Computed values

Within r2SCAN+rVV10 shifted to the HSE06 gap, monoclinic NpCl2F [Cm] is found to have an index of refraction for 589 nm light polarized perpendicular to the bc-plane of 1.81, a nb(589 nm) of 1.86 and a real part of the refractive index for E ∥ c at 589 nm of 1.86.
Within r2SCAN shifted to the HSE06 gap, Y2MgIrO6 [R3] is found to have a refractive index at 589 nm (E ⊥ c) of 2.00 and a real part of the refractive index for E ∥ c at 589 nm of 1.80.
Within r2SCAN shifted to the HSE06 gap, TcO(SO4) [C2/c] is found to have an index of refraction at 27° to the a-axis for a wavelength of 589 nm of 1.94, a nb(589 nm) of 2.44 and a n at 589 nm along the indicatrix axis 26° from the crystallographic c axis of 2.85.
Within r2SCAN+rVV10 shifted to the HSE06 gap, triclinic C8H34Co4N4O18P6 [P-1] is found to have an index of refraction at 49° to the a-axis for a wavelength of 589 nm of 1.55, a n at 589 nm along the indicatrix axis 33° from the crystallographic c axis of 1.55 and a real part of the refractive index at 589 nm with the electric field 31° off the b axis of 1.56.
orthorhombic RbLiHfSe3 [Cmcm] was studied in r2SCAN+rVV10 shifted to the HSE06 gap, where its refractive index na at 589 nm equals 3.25, its nb(589 nm) equals 2.55 and its real part of the refractive index for E ∥ c at 589 nm equals 2.94.
Within r2SCAN shifted to the HSE06 gap, Cu3P8S6Cl3 [Pnma] is found to have a refractive index na at 589 nm of 2.33, a nb(589 nm) of 2.65 and a real part of the refractive index for E ∥ c at 589 nm of 2.38.
orthorhombic Cm2Se2S [Cmcm] was studied in r2SCAN+rVV10 shifted to the HSE06 gap, where its refractive index na at 589 nm equals 3.44, its nb(589 nm) equals 3.08 and its real part of the refractive index for E ∥ c at 589 nm equals 3.14.
trigonal YAgTe2 [P3m1] was studied in r2SCAN+rVV10 shifted to the HSE06 gap, where its refractive index at 589 nm (E ⊥ c) equals 3.44 and its real part of the refractive index for E ∥ c at 589 nm equals 3.39.